Calculated properties

According to scalar-relativistic r2SCAN, a pair of neutral Mg and Ca atoms in vacuum (lowest electronic state found, classical scattering, repulsive part of the potential, Ca projectile on a stationary Mg target, lab-frame energy) (remark: not checked against measurements) has a cross-section for nuclear stopping at an energy of 265 eV of 402 eV Å², a cross-section for nuclear stopping at an energy of 795 eV of 607 eV Å², a cross-section for nuclear stopping at an energy of 2649 eV of 899 eV Å² and a cross-section for nuclear stopping at an energy of 7947 eV of 1140 eV Å².
According to scalar-relativistic r2SCAN, an isolated pair of neutral Si and Se atoms (lowest electronic state found, classical scattering by the repulsive part of the potential, Se striking Si at rest, by laboratory energy) (remark: not checked against measurements) has a cross-section for nuclear stopping at an energy of 381 eV of 507 eV Å², a cross-section for nuclear stopping at an energy of 1144 eV of 869 eV Å², a cross-section for nuclear stopping at an energy of 3812 eV of 1460 eV Å² and a cross-section for nuclear stopping at an energy of 11436 eV of 2030 eV Å².
At the scalar-relativistic r2SCAN level, a pair of neutral S and Tc atoms in vacuum (lowest electronic state found, classical scattering, repulsive part of the potential, Tc projectile on a stationary S target, lab-frame energy) (remark: not checked against measurements) shows a cross-section for nuclear stopping at an energy of 405 eV of 561 eV Å², a cross-section for nuclear stopping at an energy of 1216 eV of 1050 eV Å², a cross-section for nuclear stopping at an energy of 4054 eV of 1790 eV Å² and a cross-section for nuclear stopping at an energy of 12162 eV of 2600 eV Å².
According to scalar-relativistic r2SCAN, an isolated pair of neutral Sr and Au atoms (lowest electronic state found, classical scattering by the repulsive part of the potential, Sr striking Au at rest, by laboratory energy) (remark: not checked against measurements) has a cross-section for nuclear stopping at an energy of 144 eV of 319 eV Å², a cross-section for nuclear stopping at an energy of 433 eV of 625 eV Å², a cross-section for nuclear stopping at an energy of 1445 eV of 1210 eV Å² and a cross-section for nuclear stopping at an energy of 4335 eV of 1990 eV Å².
According to scalar-relativistic r2SCAN, a pair of neutral Cl and Rh atoms in vacuum (lowest electronic state found, classical scattering, repulsive part of the potential, Cl projectile on a stationary Rh target, lab-frame energy) (remark: not checked against measurements) has a cross-section for nuclear stopping at an energy of 134 eV of 189 eV Å², a cross-section for nuclear stopping at an energy of 403 eV of 361 eV Å², a cross-section for nuclear stopping at an energy of 1344 eV of 641 eV Å² and a cross-section for nuclear stopping at an energy of 4033 eV of 936 eV Å².
At the scalar-relativistic r2SCAN level, a pair of neutral S and W atoms in vacuum (lowest electronic state found, classical scattering, repulsive part of the potential, S projectile on a stationary W target, lab-frame energy) (remark: not checked against measurements) shows a cross-section for nuclear stopping at an energy of 117 eV of 120 eV Å², a cross-section for nuclear stopping at an energy of 352 eV of 224 eV Å², a cross-section for nuclear stopping at an energy of 1174 eV of 395 eV Å² and a cross-section for nuclear stopping at an energy of 3523 eV of 609 eV Å².
At the scalar-relativistic r2SCAN level, a pair of neutral O and Ne atoms in vacuum (lowest electronic state found, classical scattering, repulsive part of the potential, O projectile on a stationary Ne target, lab-frame energy) (remark: not checked against measurements) shows a cross-section for nuclear stopping at an energy of 179 eV of 132 eV Å², a cross-section for nuclear stopping at an energy of 538 eV of 216 eV Å², a cross-section for nuclear stopping at an energy of 1793 eV of 313 eV Å² and a cross-section for nuclear stopping at an energy of 5378 eV of 337 eV Å².
According to scalar-relativistic r2SCAN, a pair of neutral Cr and Sn atoms in vacuum (lowest electronic state found, classical scattering, repulsive part of the potential, Sn projectile on a stationary Cr target, lab-frame energy) (remark: not checked against measurements) has a cross-section for nuclear stopping at an energy of 328 eV of 633 eV Å², a cross-section for nuclear stopping at an energy of 985 eV of 1150 eV Å², a cross-section for nuclear stopping at an energy of 3283 eV of 2000 eV Å² and a cross-section for nuclear stopping at an energy of 9849 eV of 3160 eV Å².